First-principles data

Ni2Pt4CoMnFe4 (P4mm), (1,1) superlattice by GGA-PBEsol => atomic volume 12.7 A^3/atom